Calculated properties

wurtzite GaN co-doped with Zn (16.7% of cation sites) and Hf (16.7% of cation sites), single-domain, fully relaxed Ga32Zn8Hf8N48 supercell, one special quasi-random structure
functional: r2SCAN+rVV10
remark: this method missed its lab check
piezoelectric charge coefficient (d33): 8.9 pm/V
piezoelectric charge coefficient (d31): -3.6 pm/V
piezoelectric charge coefficient (d15): -3.6 pm/V
effective d33,f of a film clamped by its substrate, along c: 5.88 pm/V

silyl-transfer reaction ZrF4 + Si2H6 → Zr(SiH3)F3 + SiH3F in the gas phase
functional: transition-state theory with Eckart tunneling on CCSD(T)//ωB97X-D3(BJ)
remark: not checked against measurements; its basis overbinds saddles with such heavy atoms, so the barrier is probably too low
log10 rate constant (cm3 molecule-1 s-1, 100 °C, high-P limit): -34.0
log10 rate constant (cm3 molecule-1 s-1, 200 °C, high-P limit): -29.7
log10 rate constant (cm3 molecule-1 s-1, 300 °C, high-P limit): -26.9
log10 rate constant (cm3 molecule-1 s-1, 400 °C, high-P limit): -24.9

reaction CF2Br2(g) → CF2Br(g) + Br(g)
functional: PBE0-D3(BJ)//ωB97X-D3(BJ)
remark: not checked against measurements
BDE at 0 K: 2.66 eV

hexagonal GaN (P63mc) with O substituting for 2.78% of the N atoms (1.2×10²¹ cm⁻³), neutral dopants arranged periodically, fixed undoped r2SCAN cell, without spin-orbit interaction
functional: LAK on r2SCAN geometries
remark: not checked against measurements
impurity scattering potential for electrons (rms matrix element times cell volume) at q = 0.61 Å⁻¹ and 1.21 eV from the conduction band edge: 130 eV Å³

SiH4 adsorbate on the clean (100) surface of nickel, coverage 1.04 per nm², reacted: split into SiH (on Ni) and 3 × H (on Ni), 3 Si-H bonds opened
functional: r2SCAN+rVV10
d_min(Si_ads-Ni_surf): 2.19 Å
d_min(H_ads-Ni_surf): 1.76 Å

hydrogenated amorphous carbon (a-C:H) with 36% H (modelled as C96H54), reaction C=C + HF → C(F)-CH of one molecule with one C=C bond, at one 1.32 Å bond picked as typical, with the attacked C bonded to 3 C, and the double bond's other C to 3 C at angles of 116° and 126° to the bond
functional: r2SCAN on r2SCAN+rVV10 geometries
remark: the same calculation in r2SCAN+rVV10 missed its lab check on reaction energies; the glass is a bond-switching model
overall reaction energy from the free gas molecule and guest-free glass to the product (negative if downhill): 0.65 eV

tetragonal HfO2:La,Ta (P42/nmc, 12.5% La and 12.5% Ta relative to all cations), zero stress, one Hf24La4Ta4O64 special quasirandom structure (SQS)
functional: PBEsol
remark: not checked against measurements; the tetragonal cell is distorted, and is tetragonal only on average
mean electronic dielectric constant: 5.21

tetragonal (P42/nmc) ZrO2:Ga with Ga at a cation-site fraction of 6.25% and compensating V_O at an O-site fraction of 1.56%, coherent with the (111) plane of the polar phase at +3% biaxial strain, in its own most stable orientation, one SQS supercell (Zr30Ga2O63)
functional: LDA
remark: not checked against measurements; the tetragonal cell is distorted, and is tetragonal only on average
mean electronic dielectric constant: 5.39

low-cristobalite SiO2 (101) facet terminated by single silanols at 4.9/nm², C atom (in a molecule with no bond to the surface; bonded to 3 H and C; one of 2 alike) of intact adsorbed iPrOH, θ = 0.61 nm⁻²
functional: PBEsol ΔSCF on r2SCAN+rVV10 geometries
remark: not checked against measurements
core-level C 1s binding-energy shift (relative to C bonded to 3 H and C in gaseous iPrOH): 0.11 eV

tetragonal (P42/nmc) ZrO2:Lu with Lu at a cation-site fraction of 6.25% and compensating V_O at an O-site fraction of 1.56%, zero stress, one Zr30Lu2O63 special quasirandom structure (SQS)
functional: HSE06 on r2SCAN+rVV10 geometries
remark: the same calculation in r2SCAN+rVV10 missed its lab check
energy difference from the polar Pca2_1 phase, E − E(Pca2_1): 8.3 meV per formula unit

O interstitial at the Σ3 (112)[1-10] symmetric tilt grain boundary of CsCl-type RuAl, 1.15 solute atoms/nm²
functional: PBEsol + Landauer transport
remark: the same calculation in r2SCAN missed its lab check on pure metals' clean boundaries
additional specific resistance due to the solute: 0.1 fΩ m²
resistance-area product: 0.722 fΩ m²
average probability of electron reflection: 49.6 %
Landauer conductance per unit area: 0.6873 ×10¹⁵ S/m²

cleavage of the Hf–O bond by aqueous OH⁻ in the Hf(OH)2F-OHf(OH)3 cluster model of HfO2, explicit solvation by 3 extra waters, 1 molar etchant, hydrolytic mechanism
functional: B3LYP-D4/C-PCM
remark: this method missed its lab check; the metal has fewer neighbors than in many solids, so may react far more easily than its film; the metal may hold too few waters; ωB97M-V's barriers on metals are below measured ones; forms with a further bridge, which can be much lower, were left out
Gibbs free energy rise ΔG (25 °C, between the two barrier-defining points of ωB97M-V): 47.8 kJ mol⁻¹

Co (space group No. 194), interstitial N (N(i)) diffusion, ferromagnetic, in the fastest direction, within the (001) plane
functional: RPBE + harmonic transition-state theory
remark: this method missed its lab check on diffusivities
log₁₀ D (D in m²/s) at 100 °C: -22.5
log₁₀ D (D in m²/s) at 400 °C: -15.2
log₁₀ D (D in m²/s) at 800 °C: -11.9
Arrhenius activation energy Ea of diffusion at 400 °C: 1.21 eV
log10 of the diffusion pre-exponential factor D0 (m²/s) at 400 °C: -6.2

heavily doped InP (F-43m) with 3.12% substitution of P by O ([O] = 6.1×10²⁰ cm⁻³), neutral dopants in a periodic supercell, lattice constants fixed at the undoped r2SCAN+rVV10 values, without SOC
functional: r2SCAN
remark: not checked against measurements; its carriers are neither clearly free nor bound; the conduction band edge is ill-defined
ΔE of the lowest split CBM level (doped minus undoped): -0.732 eV
fraction of conduction-band-edge spectral weight in the lowest of the split levels: 49 %
doping-induced energy shift of the second level from the bottom of the split CB edge manifold: 0.394 eV
spectral weight of the second-lowest sublevel of the split CBM: 43 %

rutile TiO2 codoped with 1 Al_Ti and 1 Ta_Ti per 8 f.u., film orientation: (101), in-plane lattice: clamped to MoO2, space group: P1, configuration: lowest in energy found
functional: PBEsol
remark: not checked against measurements; for one orientation of the dopants
energy cost of straining the stress-free cell: 88.9 meV per formula unit
mean in-plane stress σ∥ (tension positive): 10.0 GPa
imposed in-plane lattice strain via the basal cell edge (+ = tensile): 5.52 %
in-plane strain imposed via lattice parameter c (positive = tensile): -5.96 %

cobalt-doped HfO2, antipolar orthorhombic phase (Pbca), 6.25% of cation sites doped, 3.12% of oxygen sites vacant as compensation, zero stress, one Hf30Co2O62 special quasirandom structure (SQS)
functional: HSE06 on r2SCAN+rVV10 geometries
remark: not checked against measurements
ΔE_HOMO relative to the polar Pca2_1 phase, aligned at the anions: -0.12 eV
conduction-band offset relative to the polar Pca21 phase (anion-aligned): -0.07 eV